Cu2SiSe2S (Cc) by HSE06 => calculated band gap Eg 1.67 eV
vanadium telluride (V57Te7) (Im-3m) by r²SCAN => calculated band gap Eg 0.00 eV
Ag23GaBAs7S32 (Cm) by r2SCANh => calculated band gap Eg 1.06 eV
Li5Mo7Si4N18 (P3m1) by PBEsol => calculated band gap Eg 0.00 eV
Cs2KLi2SiSe2 (P-42m) by HSE06 => calculated band gap Eg 2.08 eV
Ca9B6N11 (P4mm), no spin by r²SCAN => calculated band gap Eg 0.00 eV
Hf15Ti7RuWO48 (Cmm2) by r2SCANh => calculated band gap Eg 1.56 eV
lutetium bismuth indium sulfide (LuBi2InS6) (Pmn21) by r2SCAN+rVV10 => calculated band gap Eg 1.77 eV
barium silver telluride (Ba10Ag9Te15) (Cm) by r²SCAN => calculated band gap Eg 0.00 eV
K3TeI (R3c) by r2SCAN+rVV10 => calculated band gap Eg 2.20 eV
kesterite CZSiS (I-4) by HSE06 => calculated band gap Eg 2.99 eV [experiment: Cu2ZnSiS4 (α, orthorhombic): band gap 3.25 eV]
BiTi11Ge11TaO48 (Amm2) by HSE06 => calculated band gap Eg 1.73 eV